Simulation summary

When PtCuAl in Imma is calculated with LDA, the V/N is 12.9 Å³ per atom.

When Ba2SnO4 (barium orthostannate) in Fddd is calculated with r²SCAN, the enthalpy of formation is -2.52 eV per atom.

When Ti3Co3Cu4 in P3m1 is calculated with EAM (force field) (remark: doubtful: it relaxed to a cell whose proportions differ from the given one's by over 8%), the V/N is 13.6 Å³ per atom.

When C5FeO5 in C2/c (P = 2 GPa) is calculated with HSE06+D3, the calculated minimum direct band gap is 4.821 eV.

We ran GGA-PBEsol on La2Au3Al4Ge in P-4m2 ([100] axis strained uniaxially by -3%) and found that its V/N is 20.0 Å³ per atom.

When Mg2V2O7 (magnesium pyrovanadate) in P-1 is calculated with HSE, the distance from O to its farthest first-shell neighbor is 1.802 angstrom.

When InIrF6 in R-3 is calculated with LDA, the V/N is 12.2 Å³ per atom.

We ran r²SCAN on MoC (molybdenum monocarbide) in P-6m2 (lattice fixed to that of VC) and found that its mean distance to the closest neighbouring atom is 2.109 angstrom and its average Mo-site bond length (6 nearest neighbors) is 2.109 angstrom.

We ran r²SCAN on Sc2SbS in R-3m and found that its density of states within about 0.2 eV of the Fermi energy is 0.458 states/eV per atom and its mean carrier speed at the Fermi energy is 4.819 10⁵ m/s.

When Ba2UMgS6 in Fm-3m is calculated with HSE, the calculated band-gap energy is 1.69 eV.

We ran r²SCAN+D3(BJ) on C8H10N2O6 in P1 ([100] axis strained uniaxially by +2.4%) and found that its calculated band-gap energy is 3.06 eV.

We ran rigid-ion Morse (force field) on Al2TiO5 in Pnnm (+3% biaxial strain in the (010) plane) and found that its E_strained − E_unstrained is 14.11 meV atom⁻¹ and its ⟨σ∥⟩ (tension positive) is 6.222 GPa.

When MgZrO3 (magnesium zirconate) in P4mm (lattice fixed to that of MgTiO3) is calculated with r²SCAN (remark: doubtful), the directional harmonic mean hole mass ⟨1/mh*⟩⁻¹ is 1.346 m_e.

We ran OFR2 on HfFeBC in P4/nmm (+4.5% biaxial strain parallel to (001)) (remark: not the ground state) and found that its density of states within about 0.2 eV of the Fermi energy is 0.335 states/eV per atom, its spin polarisation in the vicinity of the Fermi level is -50.66 % and its maximum atom-resolved spin moment is 1.447 μB.

When Ba3Al2Ge2 in Immm is calculated with PET-MAD-S 1.6 (machine-learned potential), the enthalpy of formation is -0.61 eV per atom.

When Ge2Bi2S5 in P-3m1 is calculated with optPBE-vdW, the lowest photon energy hν with α ≥ 10 μm⁻¹ is 1.553 eV, the 589 nm reflectivity is 52.63 %, the real refractive index (589 nm) is 5.671, the optical extinction coefficient at a wavelength of 589 nm is 1.839, the real refractive index (193 nm) is 0.712 and the optical extinction coefficient at a wavelength of 193 nm is 1.449.